Simulation summary

At the HSE06 level, the Zr–N complex (Zr_Al–N_O) in α-Al2O3 [No. 167] (charge +1, spin 1/2, about C1 symmetry, nucleus: O with 4 Al at 1.87 to 2.00 Å, 2.73 Å from the atom with the most spin) shows a spin-up minus spin-down p occupation in the atom's PAW sphere of 0.015 electrons.

According to HSE06, the Si–N complex (Si_Hf–N_O) in ordered Hf0.5Zr0.5O2 [No. 7] (polar orthorhombic phase, Hf and Zr in alternate (001) planes, charge 0, spin 1/2, on the O site with 2 Hf and 1 Zr at a mean 2.11 Å, about C1 symmetry, nucleus: O with 1 Si at 1.72 Å, 1 Hf at 2.18 Å and 1 Zr at 2.52 Å, 2.4 Å from the atom with the most spin) (remark: this charge is never the stable one) has a spin-up minus spin-down p occupation in the atom's PAW sphere of 0.063 electrons.